Cs4Si4Te3Se7 (space group Cc) by r2SCAN+rVV10 → incompressibility 12 GPa